Computed values

formula; system; theory; electron affinity [eV]
Zr3S5Te; 2D slab; r2SCAN meta-GGA; 5.09